{"compound": "orthorhombic In₃S₄(310) surface", "space_group": "Cmmm, No. 65", "method": "r²SCAN", "work function [eV]": 4.81}
{"compound": "CuAuSiTe3", "space_group": "Cm", "system": "temperature: 300", "method": "Boltzmann equation in r²SCAN", "mean width of the phonons, as a share of their frequency, at 300 K by the Boltzmann equation in r2SCAN [%]": 10.20}
{"compound": "Na6SrCaFe4(PO4)6", "space_group": "R-3", "method": "r²SCAN+U", "formation energy [eV/atom]": -2.48}
{"compound": "monoclinic RbMn₄O₈", "space_group": "C2/m, No. 12", "method": "r²SCAN", "shear modulus [GPa]": 63, "Young's modulus [GPa]": 166}
{"compound": "orthorhombic PdPtSe₂", "space_group": "Pmmm, No. 47", "system": "temperature: 300, grain: 50", "method": "Boltzmann equation in PET-MAD, on a structure that the potential relaxed and DFT didn't", "mean lattice thermal conductivity at 300 K by the Boltzmann equation in a learned potential [W/(m K)]": 20.57, "lattice thermal conductivity in its best direction at 300 K by the Boltzmann equation in a learned potential [W/(m K)]": 24.40, "lattice thermal conductivity in its worst direction at 300 K by the Boltzmann equation in a learned potential [W/(m K)]": 15.80, "ratio of the best direction's lattice thermal conductivity to the worst's at 300 K by the Boltzmann equation in a learned potential": 1.54, "mean lattice thermal conductivity with one isotope of each element at 300 K by the Boltzmann equation in a learned potential [W/(m K)]": 21.34, "mean width of the phonons, as a share of their frequency, at 300 K by the Boltzmann equation in a learned potential [%]": 0.49}
{"compound": "tetragonal CaBeSiO₄", "space_group": "I-4, No. 82", "method": "a learned potential, quasi-harmonic to first order, on a structure that the potential relaxed and DFT didn't", "mean linear thermal expansion at 300 K by a learned potential [10⁻⁶/K]": 10.1, "mean Grüneisen parameter at 300 K by a learned potential": 1.27, "thermal pressure coefficient at 300 K by a learned potential [MPa/K]": 2.88, "thermal expansion along a at 300 K by a learned potential [10⁻⁶/K]": -0.2, "thermal expansion along b at 300 K by a learned potential [10⁻⁶/K]": -0.2, "thermal expansion along c at 300 K by a learned potential [10⁻⁶/K]": 30.7}
{"compound": "Sc4NbV3Ir8Sb8", "space_group": "P-4", "method": "r²SCAN with the gap of HSE06, with independent particles", "film's extinction coefficient k at 365 nm": 2.45}
{"compound": "cubic Co₃RuGa₄", "space_group": "Im-3m, No. 229", "method": "GGA-PBEsol", "formation energy [eV/atom]": -0.33}
{"compound": "hexagonal Ba₄Ru₂O₉", "space_group": "P6₃/mmc, No. 194", "system": "temperature: 300", "method": "Boltzmann equation in PET-MAD, on a structure that the potential relaxed and DFT didn't", "share of the lattice thermal conductivity that is tunnelling between modes at 300 K by the Boltzmann equation in a learned potential [%]": 21.72, "share of the heat-carrying phonons' scattering that is by four-phonon collisions at 300 K by the Boltzmann equation in a learned potential [%]": 11.2, "free path beyond which half of the heat is carried at 300 K by the Boltzmann equation in a learned potential [nm]": 7.6, "lattice thermal conductivity along a at 300 K by the Boltzmann equation in a learned potential [W/(m K)]": 1.24, "lattice thermal conductivity along b at 300 K by the Boltzmann equation in a learned potential [W/(m K)]": 1.24, "lattice thermal conductivity along c at 300 K by the Boltzmann equation in a learned potential [W/(m K)]": 0.97}
{"compound": "orthorhombic NaLiMgAlBTe₅", "space_group": "C222₁, No. 20", "method": "B3LYP", "calculated band gap [eV]": 3.30}
{"compound": "tetragonal CuZn₂AlTe₄", "space_group": "I-42m, No. 121", "method": "HSE", "calculated least direct gap [eV]": 2.26}
{"compound": "Tl3Cu2V2O8", "space_group": "P-1", "method": "r²SCAN+U", "net magnetic moment [μB/atom]": 0.00}
{"compound": "cubic CdSe", "space_group": "Pm-3n, No. 223", "experiment": "CdSe (P63mc): bulk modulus = 53.2 GPa (ultrasonics)", "method": "r²SCAN", "bulk modulus [GPa]": 41}
{"compound": "rhombohedral GaAl(BO₃)₂", "space_group": "R-3, No. 148", "method": "r²SCAN", "calculated least direct gap [eV]": 5.80}
{"compound": "tetragonal CdAu₂SiS₄", "space_group": "I-42d, No. 122", "method": "r²SCANh", "calculated band gap [eV]": 3.45}
{"compound": "cubic ScRu₂Al", "space_group": "Fm-3m, No. 225", "method": "r²SCAN", "net magnetic moment [μB/atom]": 0.00}
{"compound": "La2CuSi3", "space_group": "P-6m2", "method": "r²SCAN", "net magnetic moment [μB/atom]": 0.00}
{"compound": "orthorhombic Na₃Cu₃SeS₂", "space_group": "Pmmn, No. 59", "method": "r²SCAN+rVV10", "net magnetic moment [μB/atom]": 0.00}
{"compound": "pyrochlore Lu₂Ge₂O₇", "system": "temperature: 300", "method": "Boltzmann equation in r²SCAN", "mean lattice thermal conductivity at 300 K by the Boltzmann equation in r2SCAN [W/(m K)]": 4.02, "lattice thermal conductivity in r2SCAN at 300 K in the worst direction [W/(m K)]": 4.00, "ratio of the best direction's lattice thermal conductivity to the worst's at 300 K by the Boltzmann equation in r2SCAN": 1.00, "mean width of the phonons, as a share of their frequency, at 300 K by the Boltzmann equation in r2SCAN [%]": 2.92, "share of the lattice thermal conductivity that is tunnelling between modes at 300 K by the Boltzmann equation in r2SCAN [%]": 15.61}
{"compound": "hexagonal Ba₄O₃", "space_group": "P6₃/mmc, No. 194", "method": "r²SCAN+rVV10", "density [g/cm³]": 5.71}
{"compound": "tetragonal K₂SnTe₅", "space_group": "I4/mcm, No. 140", "method": "HSE", "calculated band gap [eV]": 1.12}
{"compound": "hexagonal BS(0001) surface", "space_group": "P6₃/mmc, No. 194", "method": "r²SCAN+rVV10", "ionization energy [eV]": 5.83}
{"compound": "orthorhombic ScMg₃Pt₄", "space_group": "Pmma, No. 51", "method": "r²SCAN", "formation energy [eV/atom]": -1.02}
{"compound": "tetragonal HfZrAl₆", "space_group": "I4mm, No. 107", "method": "GGA-PBEsol", "density [g/cm³]": 5.30, "energy above competing phases [meV/atom]": 0, "states at Fermi level [per eV per atom]": 0.28}